Compound & System & Method & Remark & Reaction energy for separately adsorbed reactants and products [eV] \\
\hline
reaction SiH4* → SiH3* + H* on Si-terminated tetragonal MoSi2(112) precovered with 4.0 N(CH3)2 per nm² & 1.24 nm² cell & rev-vdW-DF2 & not checked against measurements; an adsorbed state may be short-lived & -0.41 \\
the reaction Rh(CH3C(O)CC(CH3)O)(acac)2* → Rh(acac)2* + CH3C(O)CC(CH3)O* on Al/Rh-terminated RhAl(110) & acac: acetylacetonate & optB88-vdW//rev-vdW-DF2 & this method puts whole depositions too far uphill; the surface itself rearranges; close to its periodic image, so may depend on the cell's size & 0.13 \\
cyclo[CH(O)CH$_{2}$CH$_{2}$CHCHCH$_{2}$CH$_{2}$CH]* + O* → cyclo[CCH(O)CH$_{2}$CH$_{2}$CHCHCH$_{2}$CH$_{2}$]* + OH* on Ir(111) & - & optB88-vdW//rev-vdW-DF2 & not checked against measurements & -0.16 \\
conversion of adsorbed RuOF$_{4}$ and adsorbed silicon into adsorbed RuOF$_{3}$ and adsorbed SiF on Ru(0001) & - & rev-vdW-DF2 & this method puts whole depositions too far uphill & -1.67 \\